DFT results

HSE06-D3(BJ)//r2SCAN+rVV10 predicts that the reaction Hf* + 4 Cl* + 3 Hacnac(g) → Hf vacancy + HfCl(acnac)3(g) + 3 HCl(g) (acnac = 4-iminopent-2-en-2-olate) at a top Hf atom (originally bonded to 4 O and 3 Cl) on chlorinated monoclinic HfO2(-111), with 9.2 Cl per nm² (1.31 nm² cell) (remark: r2SCAN+rVV10 missed its lab check on which materials etch; includes the strain of a crowded layer; may include a rearrangement of the surface) has an overall reaction energy per removed atom of 1.63 eV.
HSE06 predicts that Au on Zr's site in monoclinic ZrO2 in P21/c (charge 0, spin 1/2, about C1 symmetry, nucleus: O with 3 Zr at 2.08 to 2.18 Å, 2.71 Å from the atom with the most spin) (remark: this charge is never the stable one) has a ¹⁷O HFC principal value A<sub>ii</sub> (lowest in magnitude) of 0.50 MHz, a ¹⁷O principal hyperfine coupling constant (middle by magnitude) of 0.79 MHz, a largest-magnitude principal value of the ¹⁷O hyperfine tensor of -10.8 MHz and a core contribution to the ¹⁷O Fermi contact term of 3.00 MHz.
rev-vdW-DF2 gives Zr/TiC(100) (single adatom, bare surface) (remark: the same calculation in r2SCAN+rVV10 missed its lab check on metal adatoms) a ΔE<sub>ads</sub> from the free atom (negative = exothermic) of -4.989 eV.
r2SCAN+rVV10 gives Zn/Hf co-doped zinc-blende Al<sub>0.75</sub>Sc<sub>0.25</sub>N (4.17% Zn and 4.17% Hf, as fractions of cation sites) (stress-free, one quasi-random Al32Sc12Hf2Zn2N48 cell) an effective number of nearest neighbors of Hf of 4.0, a mean Hf bond length of 2.043 angstrom, an effective number of nearest neighbors of N of 3.8 and a mean N bond length of 1.945 angstrom.
HSE06 on r2SCAN geometries gives a Ga atom (bonded to 4 O; 3.87 Å from the defect) at an O vacancy holding one H (charge +1; as H on metal; the missing O was bonded to 2 In and 2 Ga; nearest metals Ga at 2.1 Å, In at 2.2 Å, Ga at 2.4 Å, In at 2.9 Å and In at 3.4 Å) in amorphous In-Ga-O with In:Ga = 1:1 (remark: such values missed their lab check; a learned potential made the glass; the structure isn't a minimum in HSE06; the sign means little, as η is near 1) a ⁷¹Ga C_Q of -20.7 MHz.
detailed balance with unit sticking on r2SCAN+rVV10//rev-vdW-DF2 gives Rh(CH2CHCHCH2)Cp adsorbed on Rh(100) (remark: the same calculation in rev-vdW-DF2 missed its lab check on binding energies; an adsorbate's ring lies on the surface, and has nearly left its metal) a log10 of the desorption rate constant in s⁻¹ at 200 °C of -32.2, a log10 of the desorption rate constant in s⁻¹ at 300 °C of -23.4 and a log10 of the desorption rate constant in s⁻¹ at 400 °C of -17.3.
RPBE on rescaled r2SCAN geometries gives a free-standing [0001] NW (diameter 0.87 nm) of Si<sub>2</sub>Ta in P6<sub>2</sub>22 (27 atoms per repeat, as Ta9Si18) (remark: partly reconstructed from the ideal cut) a density of states at the Fermi level of 0.484 states/(eV atom).
BEEF-vdW on rev-vdW-DF2 geometries predicts that an ordered monolayer of the alkyne C20H38 (R-C≡CH → RCC* + ½ H2, R = octadecyl) on bare Al(111) surface (4.15 molecules per nm², 2 per cell) (remark: not checked against measurements; a thicker slab binds a little more weakly) has a ΔE<sub>rxn</sub> per molecule (vs uncoated surface + gas, negative if favourable) of -1.63 eV.
ωB97M-V//r2SCAN+rVV10 gives aniline adsorbed on Ge(110), with one H on each top Ge atom (coverage 0.74 per nm², intact) (remark: not checked against measurements) an adsorption energy (negative if bound) of -0.56 eV.
harmonic transition-state theory on optB88-vdW//rev-vdW-DF2 gives the reaction Ti(CH3)Cl3* → Ti(CH3)Cl2* + Cl* on Al-terminated γ-TiAl(110) precovered with 6.6 C2H5 per nm² (1.37 nm² cell) (remark: the same calculation in rev-vdW-DF2 missed its lab check on clean surfaces' barriers; the barrier may be far too high, as the path may not begin at the reactant's lowest pose; the surface itself rearranges; the layer rearranges into a higher form than its reference, and a lower one may exist; may include a further rebuilding of the surface; the barrier may be far too high, as the top wasn't joined to the reactant; no saddle, as the path falls straight to the products; may be too fast, as any rise to the separated fragments isn't counted) a log10 of the reactive sticking coefficient at 300 °C, neglecting site blocking by the layer of -18.2.
r2SCAN on r2SCAN+rVV10 geometries gives 2H-MoS<sub>2</sub> (P63/mmc) substitutionally doped with chlorine to 3.7×10²⁰ cm⁻³ (1% of the sulfur sites) (bulk layered crystal, periodic array of neutral dopants, at the undoped r2SCAN+rVV10 lattice, site symmetry m, no spin-orbit coupling) (remark: not checked against measurements; another form is close in energy, and other methods may prefer it; other states lie between the host-like edges) a theoretical E<sub>g</sub>(doped) − E<sub>g</sub>(undoped), taken between host-like band edges of -0.008 eV.
rev-vdW-DF2 gives the band of the bend of CH bonded to two C and Ru (mixed with the C-C stretch of CH bonded to two C and Ru; the 3rd highest in wavenumber of 5 such; 3 modes per cell) at the reacting site after the step Si-H* + Ru(EtCp)(dmpd) → Si-Ru(EtCp)* + Hdmpd (dmpd = 2,4-dimethylpentadienyl) on Si(100)-(2×1)-H phase with all dimers doubly occupied as H–Si–Si–H (1.2 nm² cell) (remark: not checked against measurements; the product may have lower forms) an IR intensity per cell with the field normal to the surface of 17 km/mol.
r2SCAN+rVV10 with PBEsol's Born charges and ε∞ predicts that rutile TiO2 with 1 B for Ti and 1 interstitial H in 16 formula units (lowest arrangement found, stress-free, space group P1, the ideal rutile cell's axes a ≤ b, single domain at 0 K and fixed strain) (remark: this method missed its lab check; the rutile cell can't hold a distortion that may lower it; the cell is polar, so this may be a frozen ferroelectric's response; undoped rutile TiO2 comes out much too soft) has an orientationally averaged static dielectric constant of 140, a static κ along the a axis of 119, an ε<sub>b</sub>(0) of 130 and a static dielectric constant along c of 170.
r2SCAN with a full core hole predicts that an O atom (neighbours Ga at 1.84 Å (which has 4 O), In at 2.14 Å (5 O), In at 2.15 Å (6 O)) in amorphous In-Ga-O with In:Ga = 2:1 (defect-free, quenched sample 6, 1 eV broadening, energy scale calibrated to ZnO's measured peak) (remark: not checked against measurements; a learned potential made the glass) has an O K-edge absorption intensity at the top of peak 1 of 4 (as a cross section) of 1.02 Mb, a peak absorption cross section at the oxygen K edge (2nd peak out of 4) of 0.65 Mb, a peak absorption cross section σ<sub>peak</sub> at the oxygen K edge (3rd peak out of 4) of 0.69 Mb and an O K-edge XAS intensity at the top of peak 4 of 4 (as a cross section) of 0.37 Mb.
r2SCAN+rVV10 gives the reaction Ca-O + H2 → Ca-H + H-O of one molecule with one Ca-O bond in vitreous CaMgSi<sub>2</sub>O<sub>6</sub> (at one 2.33 Å bond picked as typical, with the attacked Ca bonded to 8 O, and the leaving O to 1 Si, 1 Mg and 2 Ca at angles of 84°, 91° and 140° to the bond, in the product) (remark: a learned potential made the glass; other bonds change too) a Ca(attacked)–O(leaving) distance of 3.33 angstrom, a Ca–H distance (attacked atom to the molecule's attacking atom) of 2.11 angstrom, an attacking hydrogen–transferred hydrogen separation of 1.12 angstrom and a separation between the departing oxygen and the hydrogen being transferred of 1.05 angstrom.
HSE06 ΔSCF on r2SCAN+rVV10 geometries gives a Hf atom (bonded to 4 N, and to 2 F of the surface) of intact adsorbed Hf(NMe2)4 on AlN(10-10), with one F on each top Al and one H on each top N (coverage 1.08 per nm²) (remark: its lab check passed, but had no case like this; its calibration, in a metal, may not carry over; less sure for a transition metal in a compound) a BE(Hf 4f7/2) relative to E<sub>vac</sub> of the surface prior to adsorption (single-line experimental calibration) of 21.61 eV.